Computed values

formula & functional & result \\
\hline
epitaxial Ru strained to the in-plane lattice of Ni(111) & r2SCAN+rVV10 & biaxial misfit strain relative to the film's own hcp (0001) plane (tensile positive) -9.1 % \\
epitaxial Hf strained to the in-plane lattice of V(100) & r2SCAN+rVV10 & biaxial misfit strain relative to fcc (100) at equal atomic volume (tensile positive) -5.5 % \\
epitaxial Rh strained to the in-plane lattice of Ti(0001) & r2SCAN+rVV10 & misfit strain ε_m of the film, referenced to its own fcc (111) (tensile positive) 9.3 % \\
pseudomorphic Ni/fcc-Co(110) & r2SCAN+rVV10 & misfit strain ε_m of the film, referenced to its own fcc (110) (tensile positive) 1.1 % \\
epitaxial Rh strained to the in-plane lattice of Ir(100) & r2SCAN+rVV10 & misfit strain ε_m of the film, referenced to its own fcc (100) (tensile positive) 1.2 % \\
pseudomorphic Ru on Pd(111) & r2SCAN+rVV10 & biaxial misfit strain relative to the film's own hcp (0001) plane (tensile positive) 2.0 % \\
epitaxial Rh strained to the in-plane lattice of Au(100) & r2SCAN+rVV10 & misfit strain ε_m of the film, referenced to its own fcc (100) (tensile positive) 8.2 %; ε_xx = ε_yy relative to bcc (100) at equal atomic volume (positive = tension) -3.6 % \\
pseudomorphic Pt on Os(0001) & r2SCAN+rVV10 & misfit strain ε_m of the film, referenced to its own fcc (111) (tensile positive) -1.6 % \\
epitaxial Pt strained to the in-plane lattice of Al(100) & r2SCAN+rVV10 & misfit strain ε_m of the film, referenced to its own fcc (100) (tensile positive) 1.6 % \\
epitaxial Ag strained to the in-plane lattice of Pd(110) & r2SCAN+rVV10 & misfit strain ε_m of the film, referenced to its own fcc (110) (tensile positive) -4.6 % \\
epitaxial Fe strained to the in-plane lattice of Au(100) & r2SCAN+rVV10 & ε = (a_∥ − a_0)/a_0, with a_0 from the film's own bcc (100) 1.6 % \\
pseudomorphic Ir on Zr(0001) & r2SCAN+rVV10 & misfit strain ε_m of the film, referenced to its own fcc (111) (tensile positive) 19.3 % \\